Calculated properties

PbHgSSe (P3m1) by HSE → formation enthalpy -0.41 eV/atom
(001)-oriented Cs₂PbBrI₃ surface (Immm), 9.5-Å-thick slab by HSE → electron affinity χ 2.95 eV
IrGe₄ (Ccce) by GGA-PBEsol → N(E) within ~0.2 eV of EF 0.325 states/eV per atom
Ba₅CrN₅ (C2/m), As_N (site 1 of 3), 1/20 substitution by r²SCAN+rVV10+SOC → substitution energy -0.20 eV
ordered PdGa₀.₂₅Al₀.₇₅ (R3), Pd_Ga⁰, 32-atom supercell by HSE → N(E) within ~0.4 eV of EF 0.308 states/eV per atom
Pt12SiGe3 (P-42m) by PET-OMat-S (machine-learned potential) → atomic volume 15.5 Å^3/atom
Mo5WFe2S8 (P1) by r²SCAN → max. atomic spin moment ms 3.365 Bohr magnetons, mixing energy relative to Mo₃FeS₄ and W₃FeS₄ in the P1̄ structure -3.4 meV atom⁻¹
TiNbGe (P6̄2m) by MACE-MPA-0 (machine-learned potential) (remark: without LO-TO splitting) → highest Γ-point phonon frequency 314 cm-1
Hf3Zn2 (P4/mmm), (101) surface, 12.7 Å film by optPBE-vdW → work function φ 4.16 eV
MgCd6ZnSe8 (I-4m2), neutral O interstitial, 32-atom cell, from the pure elements by r²SCAN → energy of formation -0.21 eV
ordered InP₀.₅As₀.₃₇₅Sb₀.₁₂₅ (Cm), Hg_In (site 7 of 8), 1/16 substitution by r²SCAN → substitution energy 1.27 eV
Mg2NbIr (F-43m) by PET-OMat-S (machine-learned potential) → bulk modulus B0 137 GPa
RbTeS2 (P1) by GGA-PBEsol → ε(0) 17.5
(001)-oriented Ta₅WMo₆ surface (Immm), 20.3-Å-thick slab by HISS (remark: doubtful: it includes the strain energy of another functional's geometry) → γ_surf 3.22 J m⁻²
(112̄0)-oriented BaMg₂Au surface (R3m), 9.6-Å-thick slab by r²SCAN+SOC → work function φ 2.90 eV
Rh3Sn (P63/mmc), (10-10) surface, 14.5 Å film by r²SCAN → theoretical energy band gap 0.00 eV